Computed values

- hydroxylated MgO(111) with 13.1 bridging OH per nm², etch step *Mg + *OH + HI(g) → *Mg-I + H2O(g) (HI turning OH into H2O), in-plane cell area of 0.91 nm²: r2SCAN+rVV10 position of the slab's highest filled level prior to reaction, with the vacuum level set to zero -3.82 eV, energy of the lowest unoccupied state of the initial slab, referenced to vacuum -0.60 eV, vacuum-referenced energy of the slab's highest occupied state after reaction and desorption of any volatile product -5.73 eV, vacuum-referenced energy of the slab's lowest unoccupied state after reaction and desorption of any volatile product -2.55 eV
- bare zinc-blende ZnS(110), etch step HCl(g) → Cl (on 1 Zn) + H (on 1 S), with the surface's Zn-S parted (HCl splitting its H-Cl bond, starting over Zn and S), in-plane cell area of 1.22 nm²: r2SCAN+rVV10 (remark: its k-points omit Γ, so the gap may be too wide) position of the slab's highest filled level prior to reaction, with the vacuum level set to zero -6.51 eV, energy of the lowest unoccupied state of the initial slab, referenced to vacuum -2.91 eV
- a-SiO2 surface with an areal OH density of 4.1 × 10¹⁴ cm⁻², reaction (O)2BCl* + H2O → (O)2B(OH)* + HCl (co-reactant's ligand exchange; following O-H* + BCl3 → O-BCl2* + HCl and then O-H* + O-BCl2* → (O)2BCl* + HCl; the grafted B is bonded to two O of the surface), simulation cell of area 1.45 nm²: r2SCAN+rVV10 (remark: one patch of a glass that a learned potential made) ε_HOMO of the starting slab relative to the vacuum level -8.36 eV, E_LUMO of the slab vs. vacuum (before the step) -2.13 eV, change in outward dipole moment per cell from the initial surface to the transition state -0.29 e Å
- Si(100)-(2×1) fully terminated by H–Si–Si–NH2 dimers, all oriented the same way along the row, reaction N-H* + ZrCp(NMe2)3 → N-Zr(C5H5)(NMe2)2* + HNMe2 (first ligand exchange), simulation cell of area 1.18 nm²: r2SCAN+rVV10 (remark: its k-points omit Γ, so the gap may be too wide) ε_HOMO of the starting slab relative to the vacuum level -4.53 eV, E_LUMO of the slab vs. vacuum (before the step) -3.01 eV, vacuum-referenced highest occupied level of the reacted slab once any volatile product has desorbed -4.11 eV
- Ge(111), with one H on each top Ge atom, etch step (*Ge)SiI3 + HCl(g) → *GeH + SiI3Cl(g) (HCl breaking the last Si-Ge back bond), 1.25 nm² cell: r2SCAN+rVV10 (remark: its k-points omit Γ, so the gap may be too wide) position of the slab's highest filled level prior to reaction, with the vacuum level set to zero -4.91 eV, energy of the lowest unoccupied state of the initial slab, referenced to vacuum -3.42 eV, vacuum-referenced energy of the slab's highest occupied state after reaction and desorption of any volatile product -4.69 eV
- (0001) face of 4H-SiC with one hydrogen atom bonded to every surface silicon atom, etch step (*C)3Si• + FNO(g) → (*C)3SiF + NO(g) (the dangling bond taking F from FNO), in-plane cell area of 0.98 nm²: r2SCAN+rVV10 (remark: on the hexagonally stacked one of this polytype's two terraces) position of the slab's highest filled level prior to reaction, with the vacuum level set to zero -5.37 eV, energy of the lowest unoccupied state of the initial slab, referenced to vacuum -3.63 eV, vacuum-referenced energy of the slab's highest occupied state after reaction and desorption of any volatile product -6.32 eV, vacuum-referenced energy of the slab's lowest unoccupied state after reaction and desorption of any volatile product -3.50 eV
- β-Si3N4(0001) terminated with 6.0 NH2 and 6.0 NH groups per nm², reaction N-H* + As(NMe2)3 → N-As(NMe2)2* + HNMe2 (first ligand exchange), simulation cell of area 1.50 nm²: r2SCAN+rVV10 ε_HOMO of the starting slab relative to the vacuum level -4.24 eV, E_LUMO of the slab vs. vacuum (before the step) -0.54 eV, change in outward dipole moment per cell from the initial surface to the transition state 0.23 e Å
- fluorinated bixbyite In2O3(111), with 10.1 F per nm², etch step *InF4 + HF(g) → *InF4-F + H (on 1 F) (HF splitting its H-F bond), 1.78 nm² cell: r2SCAN+rVV10 (remark: one edge is a state of the slab's back; the surface has many forms, and lower ones may exist) position of the slab's highest filled level prior to reaction, with the vacuum level set to zero -7.67 eV, energy of the lowest unoccupied state of the initial slab, referenced to vacuum -6.16 eV
- hydroxylated monoclinic ZrO2(-111), with 4.5 bridging OH per nm², reaction O-Zr(OtBu)3* + H2O → O-Zr(OH)(OtBu)2* + tBuOH (co-reactant's ligand exchange; following O-H* + Zr(OtBu)4 → O-Zr(OtBu)3* + tBuOH; the grafted Zr is bonded to two O of the surface), 1.33 nm² cell: r2SCAN+rVV10 ε_HOMO of the starting slab relative to the vacuum level -5.96 eV, E_LUMO of the slab vs. vacuum (before the step) -1.59 eV, change in outward dipole moment per cell from the initial surface to the transition state 0.05 e Å
- a-InGaZnO4 surface with an areal OH density of 6.9 × 10¹⁴ cm⁻², reaction O-H* + In(NMe2)3 → O-In(NMe2)2* + HNMe2 (first ligand exchange), simulation cell of area 1.16 nm²: r2SCAN+rVV10 (remark: one patch of a glass that a learned potential made) vacuum-referenced highest occupied level of the reacted slab once any volatile product has desorbed -4.58 eV, E_LUMO − E_vac of the slab after reaction, with any gaseous byproduct removed -3.62 eV, Δμ_⊥ per cell after the step vs. the surface before it (positive outward, any gas product removed) 0.29 e Å
- Si0.5Ge0.5(100)-2×1 with one H saturating the dangling bond of each dimer atom, etch step (*Si)2Si(OH)2 + H2O(g) + H2O(g) → (*Si)Si(OH)3 + *SiH + H2O(g) (H2O breaking the Si-Si back bond, with a second H2O as the proton's relay; once the site has reacted with 1 H2O), attack on the 2.36 Å bond of Si, initial distances to O, O, Si and Si of 1.64, 1.65, 2.36 and 2.36 Å respectively, 1.22 nm² slab cell: r2SCAN+rVV10 (remark: its k-points omit Γ, so the gap may be too wide; one random arrangement of the alloy) position of the slab's highest filled level prior to reaction, with the vacuum level set to zero -4.97 eV, energy of the lowest unoccupied state of the initial slab, referenced to vacuum -3.26 eV, vacuum-referenced energy of the slab's highest occupied state after reaction and desorption of any volatile product -5.14 eV
- hydroxylated monoclinic HfO2(-111) surface bearing 2.3 terminal OH and 2.3 bridging OH per nm², reaction O-H* + SnI4 → O-SnI3* + HI (first ligand exchange), simulation cell of area 1.31 nm²: r2SCAN+rVV10 ε_HOMO of the starting slab relative to the vacuum level -7.02 eV, E_LUMO of the slab vs. vacuum (before the step) -2.18 eV, vacuum-referenced highest occupied level of the reacted slab once any volatile product has desorbed -6.75 eV, E_LUMO − E_vac of the slab after reaction, with any gaseous byproduct removed -4.04 eV